First-principles data

Ga dangling bond back-bonded to three N atoms near the interface of SiO2 on the polar faces of GaN, 0.7 Å into the GaN from interface 1, the Ga face, (0001), of GaN against SiO2, total charge 0, reaction: Ga• + H2O → Ga-OH + H by hybrid DFT (HSE06) (remark: one path at one site in one model; the released atom ends up bonded, not free; an end point may not be fully relaxed; may include a change elsewhere in the stack; not checked against measurements) → barrier for the forward reaction 1.78 eV
O/Co(0001) adlayer system with atomic O, cell cross-section 0.85 nm^2 by rev-vdW-DF2 → WF at 1.2 per nm² 5.33 eV, mean atoms-in-molecules (Bader) net charge per adsorbate at 1.2 per square nanometre -0.93 e, WF at 4.7 per nm² 5.73 eV, mean atoms-in-molecules (Bader) net charge per adsorbate at 4.7 per square nanometre -0.91 e, WF at 7.1 per nm² 6.18 eV, mean atoms-in-molecules (Bader) net charge per adsorbate at 7.1 per square nanometre -0.88 e
gaseous SiH2=NH⁻, doublet, anion of: silanimine by ωB97X-D3(BJ) → Si-H bond length (min.) 1.517 angstrom, length of the longest Si–H bond 1.537 angstrom, Si–N distance 1.672 angstrom, bond length r(N-H) 1.018 angstrom
hcp Ru(10-10) with 7.6 nm⁻² of N, randomly deposited and then annealed, mean of 2 samples, cut with its top layer 0.78 Å above the next, 92 Å² surface cell by r²SCAN + Boltzmann transport (remark: this method missed its lab check) → 1 - p (0 for a specular surface) 0.741, one surface's contribution to (ρ − ρ0)d in a thick film, averaged over all current directions 5.01 μΩ cm nm, thickness-normalised excess resistivity Δρ·d for one surface of a thick film, current in the [1-210] direction 6.59 μΩ cm nm, thickness-normalised excess resistivity Δρ·d for one surface of a thick film, current in the [0001] direction 3.44 μΩ cm nm